r2SCAN predicts that the Ti-terminated rock-salt TiN(111) / C54 TiSi2(001) junction (listed from the bottom up, matched at 7:3 surface cells, strained by up to 2.3%, each crystal's close-packed rows turned from the last one's by 18°, with a the shortest axis and c the longest) (remark: an idealized interface) has a net areal charge density σ_Bader of the lower TiN of 4.9 e/nm² and a net Bader charge per area σ_Bader of the upper TiSi2 of -4.9 e/nm². r2SCAN gives the Ti-terminated rock-salt TiN(111) / bcc W(110) junction (bottom layer first, 9 lower to 10 upper surface cells, strain at most 0.9%, close-packed rows parallel) (remark: an idealized interface) a net areal charge density σ_Bader of the lower TiN of 6.6 e/nm² and an areal Bader charge density of the top W of -6.6 e/nm².